Calculations on a neutral La vacancy defect in tetragonal La2ScPd4Si3 (P-4m2) (calculated in a cell of 30 atoms) with HSE06 yield a D(E) averaged from about 0.4 eV below to about 0.4 eV above EF of 0.454 states/eV per atom.
With r2SCAN, we obtain for a Li dopant on a Co site in Heusler MnCo2Si (1/16 substitution) a D(E) averaged from about 0.4 eV below to about 0.4 eV above EF of 0.361 states/eV per atom, a spin polarization near the Fermi level of 59.20 %, a total spin moment per cell of 38 μ_B and a maximum atom-resolved spin moment of 3.199 μ_B.
With PBEsol, we obtain for monoclinic Mn3Fe9CoNi2 (Cm) (remark: doubtful) a D(E) averaged from about 0.4 eV below to about 0.4 eV above EF of 1.454 states/eV per atom, a spin polarization near the Fermi level of 1.09 %, a maximum atom-resolved spin moment of 1.345 μ_B and an energy of mixing ΔE_mix (reference states: MnFe3Ni and MnFe3Co, both in space group R3m) of 0.287 meV per atom.
Calculations on triclinic Sn3Si4C3 (P1) with SG4 yield a D(E) averaged from about 0.4 eV below to about 0.4 eV above EF of 0.206 states/eV per atom.
With PBEsol, we obtain for monoclinic titanium monoxide (Pm) a D(E) averaged from about 0.4 eV below to about 0.4 eV above EF of 0.299 states/eV per atom.
With r2SCAN, we obtain for an Y dopant on a La site in orthorhombic La2Pd4ZnAl3 (C222) (1/8 substitution) a D(E) averaged from about 0.4 eV below to about 0.4 eV above EF of 0.642 states/eV per atom.
With r2SCAN-L, we obtain for a neutral Zn-on-Mg antisite in MgAg5Zn2 (I4/mcm) (32-atom cell) a D(E) averaged from about 0.4 eV below to about 0.4 eV above EF of 0.270 states/eV per atom.
With r2SCAN+D3(BJ)+SOC, we obtain for monoclinic Nb4SnAuC2 (C2/m) a D(E) averaged from about 0.4 eV below to about 0.4 eV above EF of 0.382 states/eV per atom.